Task: estimate the MACE-MPA-0 (machine-learned potential) result for Pt7W (I4/mmm, No. 139).
Answer: elastic tensor component C44 90.11 GPa, ν_VRH 0.364, vL (polycrystal) 4.278 km s⁻¹, polycrystalline transverse sound velocity 1.975 km s⁻¹ and θD from elastic constants 264.9 K

Q: What does HSE give for Ag2SeSiTe2 (Cmc2_1, No. 36) (+1.6% biaxial strain parallel to (100))?
A: The calculated band gap Eg is 0.9 eV.

Task: estimate the r²SCAN result for PdPt3Ge8 (Pm-3m) (on the lattice of PdPt3Sn8) (remark: doubtful).
Answer: DOS within ~0.4 eV of EF 0.458 states/eV per atom

Task: estimate the HSE06+D3 result for CdI6Mg2 (C2/m, No. 12).
Answer: mean atomic volume 36 Å3/atom